Task: estimate the TASK result for N_O near the a-HfO<sub>2</sub>/a-In<sub>3</sub>GaZn<sub>2</sub>O<sub>8</sub> interface (mixed Ga/Hf/Zn coordination (1/1/1), 0.5 Å inside a-In<sub>3</sub>GaZn<sub>2</sub>O<sub>8</sub> from interface 1) (remark: one site in one model; a metastable level in HSE06; the glass itself may hold the carrier; includes a wider rearrangement of the stack; not converged with the cell's size; the same calculation in HSE06 missed its lab check).
Answer: ε(+3/+2) − E<sub>VBM</sub>, a-In<sub>3</sub>GaZn<sub>2</sub>O<sub>8</sub> 1.53 eV and ε(+2/+1) − E<sub>VBM</sub>, a-In<sub>3</sub>GaZn<sub>2</sub>O<sub>8</sub> 0.71 eV

Task: estimate the HISS result for interstitial O near the interface of amorphous Al2O3 on amorphous In3GaZn2O8 (2.8 Å into the amorphous In3GaZn2O8 from interface 1, bonded to 1 In + 1 O + 1 Zn at charge +2, bonded to 1 Al + 2 In + 1 Zn at charge -2) (remark: one site in one model; a metastable level in HSE06; its depth differs with its charge; the same calculation in HSE06 missed its lab check).
Answer: ε(-1/-2) − E<sub>VBM</sub>, a-In<sub>3</sub>GaZn<sub>2</sub>O<sub>8</sub> 1.19 eV